Simulation summary

formula & system & theory & remark & result \\
\hline
low-density amorphous InGaZnO$_4$ (5.24 g/cm³) & O atom (bonded to 3 In and 1 Zn; 3.27 Å from the defect) at interstitial H (charge +1; as a hydroxyl; nearest metals In at 2.6 Å, In at 2.7 Å, In at 2.7 Å, Zn at 2.7 Å and Zn at 3.6 Å) & r2SCAN meta-GGA & such values missed their lab check; a learned potential made the glass & ¹⁷O quadrupolar coupling constant C_Q -2.12 MHz; EFG tensor asymmetry 0.52 \\
amorphous In-Ga-Zn-O (In:Ga:Zn = 4:2:3) & O atom (bonded to 3 In; 2.61 Å from the defect) at an O vacancy holding two H (charge +2; as one H on metal and a hydroxyl; the missing O was bonded to 2 In and 2 Ga; nearest metals Ga at 1.8 Å, Ga at 2.2 Å, In at 2.4 Å, In at 2.5 Å and Zn at 3.5 Å) & LAK on r²SCAN geometries & such values missed their lab check; a learned potential made the glass & ¹⁷O quadrupolar coupling constant C_Q 4.98 MHz \\